First-principles data

| Formula | Symmetry | System | Theory | Remark | ΔE_sub [eV] |
|---|---|---|---|---|---|
| Zr₃Se₂Te₄ | P-3m1, trigonal | Cl replacing Se (ClSe), 1 out of 8 | rVV10 | - | -0.60 |
| L12 Ni₃Pt | Pm-3m, cubic | Cu replacing Pt (CuPt), 1 out of 8 | r2SCAN+rVV10 | doubtful: the cells may be in different spin or electronic states, so their differences needn't come from the stated change | 0.54 |
| CuAuRh₂Mg₄ | R-3m, rhombohedral | Sn replacing Mg (SnMg) (14-fold site), 1 out of 16 | DFT-PBEsol | doubtful | -0.33 |
| γ-CuMoO4 | P-1 | Ag substituting for Cu (site 2 of 3), 1 in 6 | DFT-r2SCAN | - | 1.89 |
| AgCr₃O₈ | P-1, triclinic | vanadium replacing Cr (6-fold site), 1 out of 9 | r2SCAN+rVV10 | - | -0.78 |
| W₃NbTa₂ | C2/m, monoclinic | Mo replacing Ta (MoTa) (site 2 of 3), 1 out of 12 | DFT (LDA) | doubtful: it includes the strain energy of another functional's geometry | -0.06 |
| Ag₃PSe₄ | Pmn2₁, orthorhombic | Bi replacing Ag (BiAg) (site 2 of 2), 1 out of 12 | r2SCAN+rVV10 | doubtful: it includes the strain energy of another functional's geometry | 0.64 |
| TiCu₂AgS₄ | I-42m, tetragonal | Br replacing S (BrS), 1 out of 16 | DFT-r2SCAN | - | -0.69 |
| Ga₂CuAgSe₂Te₂ | C2, monoclinic | I replacing Te (ITe), 1 out of 10 | SevenNet-l3i5+D3(BJ) (machine-learned potential) | - | -0.18 |
| Ir₆MnTi₅ | P2/m, monoclinic | vanadium replacing Ti (next to 8 Ir and 4 Ti), 1 out of 10 | DFT-r2SCAN | not the ground state | 0.73 |
| Ga₂Te₅ | I4/m, tetragonal | Sn replacing Te (SnTe) (4-fold site), 1 out of 20 | DFT-PBEsol | - | -0.25 |
| InCo | P6/mmm, hexagonal | Zn replacing In (ZnIn) (site 2 of 2), 1 out of 18 | MACE-MPA-0 (machine-learned potential) | - | 0.04 |
| Ag₃Au₁₃ | Amm2, orthorhombic | Cu replacing Ag (CuAg) (next to 2 Ag and 10 Au), 1 out of 6 | DFT (LDA) | doubtful: it includes the strain energy of another functional's geometry | 0.26 |
| Hf2Sn2S5Se3 | P3m1 | In substituting for Sn (next to 3 S and 3 Se), 1 in 6 | rVV10 | - | 0.33 |
| Cd₅S₃Se₂ | C2, monoclinic | Cu replacing Cd (CuCd) (site 1 of 3), 1 out of 15 | DFT-HSE06 | doubtful: it includes the strain energy of another functional's geometry | 1.74 |
| 1T-TaS₂ | - | vanadium replacing Ta, 1 out of 9 | rVV10 | - | 0.13 |
| SrRh2SiGe | Cmme | Sb substituting for Si, 1 in 6 | DFT-HSE06 | - | 0.57 |
| Al₂SiO₅ | Pnnm, orthorhombic | Te replacing Si (TeSi), 1 out of 4 | AM05 | doubtful: it includes the strain energy of another functional's geometry | 7.56 |
| Sn₂Cd₂P₃Sb | C2, monoclinic | Se replacing P (SeP) (site 2 of 2), 1 out of 12 | PET-MAD-S 1.6 (machine-learned potential) | - | -0.52 |
| TiBaO₃ | P2₁/m, monoclinic | Sc replacing Ba (ScBa), 1 out of 6 | DFT-HSE06 | - | 0.16 |
| enargite-type Cu₃PS₄ | - | Pd replacing Cu (PdCu) (site 1 of 2), 1 out of 12 | r2SCAN+rVV10 | - | 0.91 |
| GeSi₁₁ | R3, rhombohedral | N replacing Ge (NGe), 1 out of 4 | DFT-PBEsol | - | 0.88 |
| Zn₂Ir₄ZrHf | P4/mmm, tetragonal | Ta replacing Zr (TaZr), 1 out of 4 | DFT-HSE06 | - | 0.81 |
| awaruite (FeNi₃) | - | Mn replacing Ni (MnNi), 1 out of 24 | DFT-r2SCAN | - | 0.18 |
| Rh₄Mo | C2/m, monoclinic | Mn replacing Mo (MnMo), 1 out of 6 | DFT-r2SCAN | - | -0.23 |
| Co₈RhS₈ | I4/mmm, tetragonal | P replacing S (PS) (5-fold site), 1 out of 16 | TM | doubtful: it includes the strain energy of another functional's geometry | 0.13 |
| orthorhombic ZrCaO₃ | Pnma, orthorhombic | Ta replacing Ca (TaCa), 1 out of 8 | AM05 | doubtful: it includes the strain energy of another functional's geometry | 5.74 |
| Zr3Nb2Ge3 | P63/mcm | In substituting for Ge, 1 in 12 | r2SCAN+SOC | doubtful: it includes the strain energy of another functional's geometry | 1.51 |
| SnGa₅Sr₃Ba₂ | P-6m2, hexagonal | In replacing Sn (InSn), 1 out of 4 | r2SCAN+SOC | doubtful: it includes the strain energy of another functional's geometry | 1.01 |
| PaP₂ | P4/nmm, tetragonal | W replacing Pa (WPa), 1 out of 8 | r2SCAN+SOC | doubtful: it includes the strain energy of another functional's geometry | 4.23 |
| Zn₃AuRhIrZr₃ | P3, trigonal | Fe replacing Ir (FeIr), 1 out of 6 | DFT-r2SCAN | - | 2.29 |
| Sn3SiGe4 | Pmm2 | In substituting for Sn (next to 2 Ge and 2 Sn), 1 in 12 | DFT-r2SCAN | - | -0.02 |